First-principles data

BEEF-vdW predicts that the MgPd2Sr(10-10) surface (R-3m, #166) (thickness t = 7.8 Å) has a work function of 3.38 eV.